First-principles data

monoclinic GeNiPdSi in Pm, ε_biax = +3% in the (001) plane
functional: PBEsol
calculated energy band gap: 0.00 eV